At the PBE level, La2MgMoO6 (space group R-3) shows a density of states within about 0.2 eV of the Fermi level of 0.467 states/eV per atom, a spin polarisation near the Fermi level of 100 % and a largest spin moment on one atom of 1.517 μB.
According to LDA (VWN), ZrAlN2 (space group P-3m1, #164) has a density of states within about 0.2 eV of the Fermi level of 0.248 states/eV per atom.
At the LDA level, Mn2Au3Ni3 (space group P-4m2, #115) (remark: doubtful) shows a density of states within about 0.2 eV of the Fermi level of 0.254 states/eV per atom and a spin polarisation near the Fermi level of 38.68 %.
According to PBE, a sheet of AuGaSSe (on the lattice of InGaSSe) has a density of states within about 0.2 eV of the Fermi level of 0.597 states/eV per atom.